First-principles data

Formula	Case	Functional	Shortest interfacial Ru–Al bond, adsorbate Ru to surface Al [Å]	Shortest Ru_ads–Ru_surf distance [Å]	max. Ru-C bond length (adsorbate) [Å]	Longest carbon-carbon bond length in the adsorbate [Å]	Carbon–oxygen bond length in the adsorbate [Å]
Ru(chd)(CO) adsorbed on Al-terminated RuAl(100)	chd: 1,3-cyclohexadiene	rev-vdW-DF2	2.58	3.02	2.37	1.53	1.18